When a neutral S self-interstitial in hexagonal AlCrLa3S7 (P6_3) (calculated in a cell of 24 atoms) is calculated with HSE06, the net spin moment of the cell is 8 μB and the largest spin moment on one atom is 3.605 μB. We ran r2SCAN on the neutral H interstitial in cubic BaF2 (Fm-3m) (calculated in a cell of 24 atoms) and found that its net spin moment of the cell is 1 μB and its largest spin moment on one atom is 0.835 μB. When a Ge atom occupying an O lattice site (4-fold site) in orthorhombic Ga2Ca2O5 (Ima2) (1/20 substitution) is calculated with r2SCAN, the net spin moment of the cell is 2 μB and the largest spin moment on one atom is 0.601 μB. We ran r²SCAN+D3(BJ) on a neutral In-site vacancy (site 1 of 3) in monoclinic Al3GaIn3P7 (Cm) (calculated in a cell of 42 atoms) (remark: doubtful) and found that its net spin moment of the cell is 1.047 μB.